First-principles data

formula; symmetry; method; remark; result
NaTe3; P-3c1; r2SCAN+rVV10 shifted to the HSE06 gap; -; "refractive index in the long-wavelength limit 5.16; optical permittivity ε_opt 26.6; refractive index at 589 nm 2.33; Δn(λ → ∞) 0.252; double refraction for 589 nm light 0.453; direct-transition absorption onset at α = 1 × 10⁴ cm⁻¹ 0.98 eV"
BaPtO2; Cmcm; r²SCAN; elastically unstable; "stiffness coefficient c11 117 GPa; stiffness coefficient c12 60.3 GPa; stiffness coefficient c13 14.7 GPa; stiffness coefficient c22 152 GPa; stiffness coefficient c23 43.3 GPa; stiffness coefficient c33 97.0 GPa"